Calculated properties

silver chromium disulfide (R3m, rhombohedral) by r2SCAN and PBEsol+U → position of the strongest infrared absorption band 316 cm^-1, intensity of the strongest IR band 700 km/mol, total IR intensity 1004 km/mol, maximum polar LO phonon wavenumber 390 cm^-1
LaTiGe3 (P6_3/mmc, hexagonal) by HSE06 + spin-orbit coupling → intrinsic Seebeck coefficient at room temperature with DOS scattering 0 μV K⁻¹, intrinsic Seebeck coefficient at 600 K with DOS scattering 11 μV K⁻¹, intrinsic Seebeck coefficient at 900 K with DOS scattering 25 μV K⁻¹
BaAu2SnS4 (C222_1, orthorhombic) by DFT-r2SCAN (remark: signs depend on the cell's orientation) → second-harmonic generation coefficient d14 13.1 pm/V
LiBa4CuO4(CO3)2 (I-42m, tetragonal), electron transport by r2SCAN + spin-orbit coupling → thermoelectric power at 600 K and a carrier density of 1e+18 cm⁻³ -686 μV K⁻¹, thermoelectric power at 600 K and a carrier density of 1e+19 cm⁻³ -487 μV K⁻¹, thermoelectric power at 600 K and a carrier density of 1e+20 cm⁻³ -289 μV K⁻¹, thermoelectric power at 600 K and a carrier density of 1e+21 cm⁻³ -96 μV K⁻¹
dititanium trisulfate (P-1, triclinic) by DFT-HSE06 → high-frequency dielectric constant 2.72, refraction index 1.65, Δn 0.027, reflectance R (hν < E_g) 0.060, electronic part of the polarisability (α_el) 20.2 Å³ per formula unit
In3AlSb4 (P-43m, cubic), absolute temperature 600 K by r2SCAN+rVV10 → lattice thermal conductivity 5.0 W m⁻¹ K⁻¹, lattice thermal conductivity without isotope scattering 5.0 W m⁻¹ K⁻¹, lattice thermal conductivity at a grain size of 100 nm 2.6 W m⁻¹ K⁻¹, thermal diffusivity due to phonons 4.1 mm²/s, C_V/V 1.23 MJ/(m³ K), anharmonic phonon linewidth as a percentage of phonon frequency (weighted by heat capacity) 1.9
TaVO5 (P4/n, tetragonal), hole transport by r2SCAN + spin-orbit coupling → thermoelectric power at 600 K and a carrier density of 1e+18 cm⁻³ 805 μV K⁻¹, thermoelectric power at 600 K and a carrier density of 1e+19 cm⁻³ 606 μV K⁻¹, thermoelectric power at 600 K and a carrier density of 1e+20 cm⁻³ 408 μV K⁻¹, thermoelectric power at 600 K and a carrier density of 1e+21 cm⁻³ 211 μV K⁻¹
CuRhO2 (P63/mmc) by r2SCAN + spin-orbit coupling (remark: The undoped crystal's own electrons and holes change the coefficient by 10 μV/K or more up to 10¹⁹ per cm³ at 900 K, and the second set's often at heavier doping and lower temperature too. Those values, of which some even have their sign reversed, hang on the gap, and on giving electrons and holes the same relaxation time. r2SCAN usually makes a gap too narrow. HSE06 gives these bands a gap of 2.25 eV) → undoped thermopower at 600 K with ∇T along a -424 μV K⁻¹, undoped thermopower at 900 K with ∇T along a -308 μV K⁻¹, undoped c-axis Seebeck coefficient at 600 K -883 μV K⁻¹, undoped c-axis Seebeck coefficient at 900 K -632 μV K⁻¹
Cu2AlBSe4 (I-4, tetragonal) by DFT-r2SCAN → temperature coefficient of the conduction band edge at room temperature (fixed lattice) -0.20 meV/K, zero-point renormalization of the conduction band minimum at fixed lattice parameters -35 meV, conduction band edge shift at room temperature (fixed lattice) -77 meV
TeO2 (P-1), electrons by HSE06 + spin-orbit coupling → peak τ-scaled power factor σS²/τ at room temperature 13 ×10¹⁰ W/(m K² s), peak τ-scaled power factor σS²/τ at 600 K 29 ×10¹⁰ W/(m K² s), peak τ-scaled power factor σS²/τ at 900 K 38 ×10¹⁰ W/(m K² s)
LaPd2Ge2 (I4/mmm, tetragonal) by DFT-r2SCAN → average vibrational frequency of the lanthanum atoms 99 cm^-1, average vibrational frequency of the palladium atoms 102 cm^-1, average vibrational frequency of the germanium atoms 160 cm^-1
C6H16N2O10Te2V2 (P-1, triclinic), hole transport by HSE06 + spin-orbit coupling → thermoelectric power at 900 K and a carrier density of 1e+18 cm⁻³ 716 μV K⁻¹, thermoelectric power at 900 K and a carrier density of 1e+19 cm⁻³ 517 μV K⁻¹, thermoelectric power at 900 K and a carrier density of 1e+20 cm⁻³ 319 μV K⁻¹, thermoelectric power at 900 K and a carrier density of 1e+21 cm⁻³ 121 μV K⁻¹